Computed values

r²SCAN50 predicts that Cd5 Hg1 Mg2 S8 (space group Fmm2) has a calculated bandgap of 4.71 eV.
r2SCAN predicts that Au6 Cu3 Ga2 (space group P-1) (remark: without LO-TO splitting) has a highest Γ-point phonon frequency of 199 1/cm.
HSE06 gives a Sb-on-Sn substitution (SbSn) (site 4 of 5) in ordered Sn0.625Ge0.375O (space group Pmm2) (1 in every 10 substituted) a calculated widest gap in the density of states around EF of 0.285 eV and a calculated energy gap between occupied and unoccupied states of 0.000 eV.
HSE06 gives a (010) slab of Bi1 Cs1 Rb1 Tl1 (~9 Å thick, indexed on the ordered crystal's axes, outermost Rb replaced by Na) an ionization potential (IP) of 2.23 eV.
HISS predicts that the Ca2 Pd6 Si1(0001) surface (space group R-3m) (slab thickness = 5.0 Å) has a calculated bandgap of 0.00 eV.
PBEsol+SOC gives B2 Mn1 O6 Sr1 (space group R-3) a max. atomic spin moment ms of 2.741 Bohr magnetons and a maximum absolute site-resolved orbital moment m_orb of 0.021 Bohr magnetons.
PBEsol gives H2 Lu1 O2 S2 Y1 (space group Pm) an average high-frequency dielectric constant of 5.137 and an isotropically averaged refractive index n(λ → ∞) of 2.267.
r2SCAN predicts that the (101) surface of TiAu2 (space group I4/mmm) (15.8 Å film) has a mean nearest-neighbor separation of 2.750 Å, a separation of the film's two opposite outermost atomic planes of 14.89 Å and a smallest interatomic separation of 2.654 Å.
MACE-MPA-0 (machine-learned potential) gives Au1 C2 Si1 Ta4 (space group P-6m2) an incompressibility of 207 GPa.
PBEsol gives a (100) slab of Au1 Pt1 Sn2 Sr1 (~9 Å thick, indexed on the ordered crystal's axes, outermost Sn replaced by In) a work function φ of 3.85 eV.
HSE06 gives a neutral Al monovacancy (VAl) (site 3 of 4) in ordered Ga0.125Al0.875N (space group Fmm2) (48-atom supercell, elemental reference states) (remark: doubtful: it includes the strain energy of another functional's geometry) an E_form of 9.77 eV.
HSE12 predicts that a (001) film of CaIn2Ir4Sn4 (about 14 Å thick (on the ordered crystal's own axes), with Ge for the outermost Sn) has a density of states within about 0.2 eV of the Fermi energy of 0.337 states/eV per atom.
PBEsol predicts that the N3 Ta2 W1(11-20) surface (space group P-6m2) (slab thickness = 5.8 Å) has a work function φ of 4.51 eV.
r2SCAN gives the (11-20) surface of Ba3SnN (space group P63/mmc) (11.3 Å film) a work function φ of 2.24 eV.
r2SCAN gives the Ni1 Rh3(111) surface (space group Pm-3m) (slab thickness = 6.4 Å) (remark: doubtful) a work function φ of 4.95 eV.
HSE06 gives Na substituting for Li (site 1 of 2) in Li2PbGeCl6 (space group R3) (1 in 6) a calculated widest gap in the density of states around EF of 4.692 eV and a calculated energy gap between occupied and unoccupied states of 4.692 eV.
r2SCAN gives CrNiP (space group Pnma) (remark: not the ground state; doubtful) a mean atomic volume of 11.8 Å³ per atom.
r2SCAN gives Al1 Ba1 Ga1 S4 (space group P4/nbm) a ΔEf of -1.57 eV per atom.
HSE06 predicts that Mg5 Ni1 P1 Rh5 (space group P1) (well-separated dopants) has a density of states within about 0.4 eV of the Fermi energy of 0.222 states/eV per atom.
rVV10 predicts that a 2D slab of Pb1 Se2 Sn1 (space group R3m) (3-layer stack) (remark: doubtful) has a work function φ of 5.63 eV.
r2SCAN predicts that a Ti-on-Zr substitution (TiZr) (site 1 of 2) in ordered Hf0.2Zr0.8N (space group I4/mmm) (12.5% Ti doping) has a density of states within about 0.4 eV of the Fermi energy of 0.335 states/eV per atom.
r2SCAN predicts that the (110) surface of Ga2AlN3 (space group C2221) (8.5 Å film) has an electron affinity of 5.66 eV.
WC gives a sheet of As2S2Se an electron affinity of 3.35 eV.
r2SCAN predicts that Sc2Ti2SiGe (space group Imma) has a ΔEf of -0.77 eV per atom.
PET-OMat-S (machine-learned potential) predicts that the Ta1 W1(311) surface (space group Fd-3m) (slab thickness = 7.7 Å) has a surface energy σ of 3.20 J/m^2.
r2SCAN gives the Au3 Ca1 Sn3(110) surface (space group P21/m) (slab thickness = 8.0 Å) a work function φ of 3.98 eV.
MACE-MPA-0 (machine-learned potential) predicts that As1 In3 P2 (space group Cc) has a Debye temperature from elastic constants of 257.1 K.
LDA gives Y substituting for Ca in Ca2Pd3Zn (space group R-3m) (1 in 8) a density of states within about 0.4 eV of the Fermi energy of 0.367 states/eV per atom.
HSE06 gives In1 La1 Te3 Zn1 (space group P21/m) a mean atomic volume of 36.1 Å³ per atom.
r2SCAN gives a (110) slab of Ir1 W1 (thickness ≈ 8 Å, Rh substituted for the outermost Ir) a work function φ of 4.24 eV.
r2SCAN predicts that B substituting for Zn in ZnAlPS (space group R3m) (1 in 16) has a lattice parameter a of 3.834 Å, a c lattice constant of 18.64 Å, a mean distance between the dopant and its 4 nearest neighbours of 2.034 Å and a relative change in volume per atom of -1.312 %.
MACE-MPA-0 (machine-learned potential) predicts that the Cu1 Ni4 Pt5(110) surface (space group P4/mmm) (slab thickness = 7.6 Å) has a surface energy σ of 1.91 J/m^2.